First-principles data

DFT (PBEsol) run on Al1 Cu2 Fe1 O4 (P312) (remark: doubtful: the cell isn't fully relaxed) finished: DOS within ~0.4 eV of EF = 0.493 states/eV per atom, spin polarisation in the vicinity of the Fermi level = -51.40 %, max. atomic spin moment ms = 1.995 Bohr magnetons, energy difference ΔE with respect to the P-3m1 ordered configuration = 35.51 meV atom⁻¹